When CrNiC (chromium nickel carbide) (space group Pbcm) is calculated with r²SCAN, the E_f is 0.10 eV/atom. We ran r²SCAN on RbNbO3 (rubidium niobium oxide) (space group Fd-3m) and found that its E_f is -2.69 eV/atom. We ran r2SCAN+U on MnV4O5 (manganese vanadium oxide) (space group Cmcm) and found that its E_f is -2.08 eV/atom. We ran r2SCAN+rVV10 on ZrNbTe5 (zirconium niobium telluride) (space group P21/m) (no spin) and found that its E_f is -0.68 eV/atom. We ran r2SCAN+rVV10 on Mn2Au2Te (manganese gold telluride) (space group P4/nmm) and found that its E_f is -0.37 eV/atom. We ran r²SCAN on Mg2Ta2O5 (magnesium tantalum oxide) (space group P-1) and found that its E_f is -2.77 eV/atom. As measured, GaSe (phase not stated) has a formation enthalpy of -35 kcal/mol (298 K, combustion calorimetry). When GaSe (gallium selenide) (space group C2/m) is calculated with vdW-DF-cx, the E_f is -0.49 eV/atom. We ran r2SCAN+rVV10 on AgHg2AlSe4 (space group I-42m) and found that its E_f is -0.47 eV/atom.